Computed values

r²SCAN ΔSCF on r²SCAN+rVV10 geometries predicts that a surface Mg atom (bonded to 5 O, and to O of the adsorbate; 0.2 Å above the adsorbate-free surface's top heavy atom; one of 2 alike) beside intact adsorbed HCOOH on bare MgO(100) (coverage 0.71 per nm²) (remark: at best metastable, as a reacted form is lower) has a core-level Mg 2p3/2 binding-energy shift (relative to the substrate's own line) of 0.49 eV, an initial-state part of the Mg 2p3/2 shift (relative to the substrate's own line) of 0.22 eV and a final-state (screening) part of the Mg 2p3/2 shift (relative to the substrate's own line) of 0.27 eV.